{"compound": "2H-MoSe2", "space_group": "P63/mmc", "system": "interstitial Al, with the pure elements as reservoirs", "method": "rev-vdW-DF2 with HSE06 band edges", "remark": "a lower state may be missing; not checked against measurements", "formation energy ΔEf with the Fermi level at the center of the bandgap [eV]": 1.49, "stable charge state q at midgap EF [e]": 1}
{"compound": "cubic Y₂O₃", "system": "arsenic interstitial defect (Asᵢ)", "method": "HSE06 hybrid DFT", "remark": "a lower state may be missing; an unsure finite-size correction; the host's gap may be too narrow; this method missed its lab check", "(5+/3+) CTL above the VBM [eV]": 1.04, "(5+/3+) CTL below the CBM [eV]": 4.61}
{"compound": "slab model of the tetragonal Hf₀.₅Zr₀.₅O₂ (101) surface (P42/nmc, free-standing, 5 cation layers)", "system": "uncapped, strained -1.5% along both in-plane axes, Hf and Zr each occupying every other cation plane, face indexed on a 3.6 × 3.6 × 5.2 Å lattice", "method": "one-shot HSE06 on r2SCAN+rVV10 orbitals and geometries", "remark": "not checked against measurements; the k-mesh can miss a band edge", "EA (bulk band edge, positive polar face) [eV]": 2.37, "electron affinity from the bulk CBM at the negative polar surface [eV]": 2.43}
{"compound": "low-density amorphous InGaZnO₄ (5.24 g/cm³)", "system": "O atom (bonded to 2 In and 1 Zn; 3.17 Å from the defect) at interstitial H (charge -1; as H on metal; nearest metals Ga at 1.6 Å, Zn at 2.4 Å, Zn at 2.4 Å, Zn at 2.8 Å and In at 3.0 Å)", "method": "r2SCAN meta-GGA", "remark": "not checked against measurements; a learned potential made the glass; usually not the lowest form at this charge; without the cell's charged background, about 0.2 eV higher per unit of positive charge; with the core hole its sign may differ", "O 1s XPS binding energy shift (initial-state approximation) referenced to the mean of all O sites in the defect-free film [eV]": -0.74, "initial-state O 1s core-level shift (CLS) from the same atom's binding energy in the pristine structure [eV]": -0.41}
{"compound": "Lu₅NiPb₃", "space_group": "P6₃/mcm, No. 193", "system": "structure optimized with r2SCAN", "method": "HSE06 + Boltzmann transport with a constant relaxation time", "remark": "the same calculation in r2SCAN missed its lab check on Hall coefficients for a constant mean free path", "initial slope dρ_H/dB of the ordinary Hall resistivity for B ∥ a at 295 K (negative if electron-like) [×10⁻¹⁰ m³/C]": -4.89, "normal Hall coefficient at 295 K in a weak magnetic field parallel to c (negative for n-type conduction) [×10⁻¹⁰ m³/C]": -2.00, "ordinary Hall coefficient R0 in the weak-field limit at 295 K, averaged over directions (negative for electron-like carriers) [×10⁻¹⁰ m³/C]": -3.93}
{"compound": "gaseous Ir(acac)(CO)2", "system": "name: (acetylacetonato)dicarbonyliridium", "method": "ωB97M-V//ωB97X-D3(BJ)", "proportion of C 2p character in the extra electron's orbital in the optimised anion structure [%]": 62, "proportion of O 2p character in the extra electron's orbital in the optimised anion structure [%]": 23, "proportion of H 1s character in the extra electron's orbital in the optimised anion structure [%]": 9, "fraction of the excess-electron orbital not spanned by the occupied free-atom shells at the anion equilibrium geometry [%]": 5, "rms radius of the anion orbital holding the extra electron after geometry relaxation [angstrom]": 2.1}
{"compound": "stepped Si(001)-(2×1) with nonrebonded SB steps, H-terminated except at the reaction site", "system": "reaction SiH2Cl2(g) → SiH2Cl* + Cl* (dissociative adsorption) at two neighbouring atoms of a step's edge (bare Si and bare Si), in-plane supercell area 4.73 nm²", "method": "r2SCAN+rVV10", "d(Si–Si) at the TS (bond formed) [angstrom]": 3.01, "d(Cl–Si) at the TS (bond formed) [angstrom]": 2.31, "d(Si–Cl) at the TS (bond cleaved) [angstrom]": 2.22, "lower bound on the imaginary frequency of the transition state [cm-1]": 69}
{"compound": "RuAl(110) (clean surface)", "system": "surface Al atom (bonded to 6 Ru and 4 Al, and to C of the adsorbate; level with the adsorbate-free surface's top heavy atom) beside reacted ZnMe2 (split into CH3Zn (on Ru) and CH3 (on Al and Ru)), areal coverage of 1.00 per square nanometer", "method": "r2SCAN+rVV10", "remark": "other products may be lower", "distance from Al to its nearest bonded Ru neighbour [angstrom]": 2.56, "length of the longest aluminum–ruthenium bond [angstrom]": 2.62, "Al-Al bond length (min) [angstrom]": 2.92, "largest bond length d(Al–Al) [angstrom]": 2.99, "Al–C(ads) bond length [angstrom]": 2.32}
{"compound": "dissociative electron attachment to gas-phase OsO₂F₂ yielding OsO₂F⁻ + F", "method": "ωB97M-V//ωB97X-D3(BJ)", "remark": "not checked against measurements", "thermodynamic threshold (T = 0 K) [eV]": 0.72}
{"compound": "Zn and Si co-doped wurtzite GaN (16.7% and 16.7% of cation sites, respectively)", "system": "(0001) film, equibiaxial strain 0%, one SQS realization (Ga₃₂Zn₈Si₈N₄₈), single polarization domain", "method": "r2SCAN+rVV10", "remark": "not checked against measurements", "stress-form piezoelectric constant (e33) [C m⁻²]": 0.74, "stress-form piezoelectric constant (e31) [C m⁻²]": -0.42, "stress-form piezoelectric constant (e15) [C m⁻²]": -0.30, "clamped-film piezoelectric coefficient e31,f [C m⁻²]": -0.61}
{"compound": "WCl5 adsorbed on hydroxylated monoclinic ZrO2(-111), with 4.5 bridging OH per nm²", "system": "coverage 0.75 per nm², intact", "method": "r2SCAN+rVV10", "remark": "not checked against measurements; a bond of the surface opens", "E_slab+ads − E_slab − E_ads,free [eV]": -3.38}
{"compound": "a-Si₃N₄ with an areal density of 4.3 per nm² for NH₂ and 4.3 per nm² for NH", "system": "reaction ZrCl4 → ZrCl3* + Cl*, in-plane cell area 1.16 nm²", "method": "rev-vdW-DF2//r2SCAN+rVV10", "remark": "r2SCAN+rVV10 missed its lab check on barriers; its edge-sharing tetrahedra may be unusually reactive; one patch of a glass that a learned potential made; the slab has a lower form", "activation barrier relative to the adsorbed state [eV]": 1.30, "ΔE‡ relative to the separated reactants [eV]": -0.56}